Computed values

Within r2SCAN+rVV10, a vacuum-separated ZrO$_{2}$ (111) slab containing 5 cation planes and constructed from the non-centrosymmetric orthorhombic structure (space group Pca2_1) (polar c axis, coverage of 1 NH$_{3}$ per 46 Å² on each face) (remark: not checked against measurements) is found to have a bulk-referenced out-of-plane strain between cation planes 1 and 2 (labeled from the face with positive bound polarization charge) of -1.3 %, a bulk-referenced out-of-plane strain between cation planes 2 and 3 (labeled from the face with positive bound polarization charge) of 0.7 %, a bulk-referenced out-of-plane strain between cation planes 3 and 4 (labeled from the face with positive bound polarization charge) of 0.7 % and a bulk-referenced out-of-plane strain between cation planes 4 and 5 (labeled from the face with positive bound polarization charge) of 0.3 %. Ni(CO)$_{2}$ on the Si-terminated (111) surface of NiSi$_{2}$ was studied in RPBE//rev-vdW-DF2 (remark: the same calculation in rev-vdW-DF2 missed its lab check), where its formation energy w.r.t. Ni(s) + CH$_{4}$(g) + H$_{2}$O(g) + H$_{2}$(g) equals 3.41 eV. SiHI$_{3}$* decomposition to SiHI$_{2}$* + I* on the Si termination of C49-TiSi$_{2}$(021) in the a < c < b cell setting was studied in RPBE//rev-vdW-DF2 (remark: not checked against measurements; the surface itself rearranges), where its reaction energy with each species adsorbed separately equals -0.94 eV. polar orthorhombic (Pca21) Hf0.5Zr0.5O2 with Al on 6.25% of the cation sites, Sc on 6.25% of the cation sites and compensating vacancies on 3.12% of the O sites (stress-free, one quasi-random Hf14Zr14Al2Sc2O62 cell) was studied in HSE06 on r2SCAN+rVV10 geometries (remark: not checked against measurements; a more distorted form of the stress-free polar phase is lower), where its computed VBM–CBM gap (counting any defect levels) equals 5.09 eV. An O atom (bonded to 1 Ga and 3 Zn at 1.87 to 2.11 Å) in a-InGaZnO (In:Ga:Zn = 1:3:6) (defect-free, melt-quenched sample 4) was studied in LAK on r2SCAN geometries (remark: such values missed their lab check; a learned potential made the glass), where its C_Q(¹⁷O) equals -3.07 MHz. Within r2SCAN+rVV10, the reaction Hf(NMe2)4 → C8H23HfN4* + H* (by C-H scission; Hf(NMe2)4 = tetrakis(dimethylamido)hafnium) at a full inhibitor layer of methanesulfonic acid (bound by MeSO3H → CH3SO3* + ½ H2; 5.7 per nm²) on clean Ru(0001) surface (lateral cell area: 1.57 nm²) (remark: not checked against measurements; a product has no bond to the surface, and might desorb; includes a rearrangement of the surface; the inhibitors move aside, over an unknown barrier) is found to have an energy change of reaction from isolated reactants to adsorbed products of -1.29 eV. Within DFT-r2SCAN, a Ga atom (neighbours O at 1.82, 1.85, 1.91 and 1.92 Å; nearest metal Zn at 2.96 Å) in a-InGaZnO (In:Ga:Zn = 1:1:4) (defect-free, melt-quenched sample 3) (remark: not checked against measurements; a learned potential made the glass) is found to have a Ga 1s BE shift (initial state only) vs. mean Ga BE of the defect-free film of 0.17 eV. Within r2SCAN+rVV10, SiI$_{4}$-adsorbed hydroxylated m-HfO$_{2}$ ($\bar{1}$11) surface, 2.3 bridging and 2.3 terminal OH groups/nm² (coverage 0.76 × 10¹⁴ cm⁻², molecular state) (remark: partly dissociated, with a bond stretched by over 18%; at best metastable, as a reacted form is lower in r2SCAN+rVV10) is found to have an adsorbate net charge from Bader analysis of 0.19 e and a vacuum level shift upon adsorption of 0.43 eV. the aqueous species Fe(C$_{3}$H$_{5}$O$_{3}$)(H$_{2}$O)$_{4}$²⁺ (octahedral, sextet, ligand bound by 1 alcohol O and 1 carboxyl O, protonated at carboxyl O; ligand, in any protonation state: L-lactate) was studied in B3LYP-D4/C-PCM with no outer waters, where its d(O–H) of the most positively charged hydrogen equals 0.973 Å, its ZPE correction equals 480.3 kJ/mol and its CN of Fe equals 6. Within scalar-relativistic r2SCAN, a two-atom system of uncharged Cd and Ta in free space (for the lowest state found, signed by the polarity of the tantalum end) is found to have a dipole moment with the atoms 2.6 Å apart of 1.02 D and a dipole moment with the atoms 2.8 Å apart of 0.95 D. An O atom (bonded to 1 In, 1 Ga and 2 Zn at 1.93 to 2.11 Å) in a-InGaZnO (In:Ga:Zn = 2:1:2) (defect-free, melt-quenched sample 3) was studied in DFT-r2SCAN (remark: such values missed their lab check; a learned potential made the glass), where its C_Q(¹⁷O) equals 2.18 MHz and its asymmetry η$_{Q}$ of the quadrupole coupling tensor equals 0.36. Nb–N bond cleavage in NbO(OH)₂-NHNbO(OH)₂ (a cluster model of the oxidized niobium nitride surface) by F⁻ in aqueous solution (with 3 extra explicit water molecules and 1 M etchant, route where the new group first attaches to the metal) was studied in LC-ωPBE-D3(BJ)/SMD//B3LYP-D4 (remark: this method missed its lab check; the change with temperature is unreliable; the vibrations don't confirm a saddle; the metal has fewer neighbors than in many solids, so may react far more easily than its film; the metal may hold too few waters; ωB97M-V's barriers on metals are below measured ones; forms with a further bridge, which can be much lower, were left out), where its log₁₀(k$_{TST}$/s⁻¹) per bond (80 °C, [etchant] = 1 M) equals 4.8.